With GGA-PBEsol, we obtain for ML CuInP2S6 (CuInP2S6 prototype) (fixed-cell homogeneous polarization reversal path at a biaxial strain of -2%) (remark: not checked against measurements) a switching barrier of 163.53 meV per 10-atom cell.